Calculated properties

When a sheet of GeSb₂Se₂Te₂ (uniaxial strain of +1.5% parallel to the shortest primitive vector) is calculated with LDA (remark: doubtful), the electron affinity (EA) is 5.89 eV.